Simulation summary

| Crystal | Symmetry | Theory | Result |
|---|---|---|---|
| triclinic C32H24Br4N8O10Zn | #2 | r2SCAN+rVV10 | elastic stiffness C44 13.0 GPa; elastic stiffness C55 12.3 GPa; elastic stiffness C66 9.3 GPa; elastic stiffness C14 -2.2 GPa; elastic stiffness C15 -15.3 GPa; elastic stiffness C16 9.6 GPa |
| tetragonal Cs3VBr7 | #127 | r2SCAN+U+rVV10 | Bader partial charge averaged over Cs sites 0.86 e; Bader partial charge averaged over V sites 1.76 e; Bader partial charge averaged over Br sites -0.62 e |
| trigonal Rb2SnF6 | #164 | DFT (r2SCAN) | closest Sn–F contact distance 1.98 Å; closest Rb–F contact distance 2.92 Å |
| monoclinic K3Pm2YSe6 | #12 | r2SCAN+rVV10 | b-axis hole effective mass 0.53 m_0; m_h* along a 0.53 m_0; out-of-plane hole effective mass (⊥ ab) 2.8 m_0 |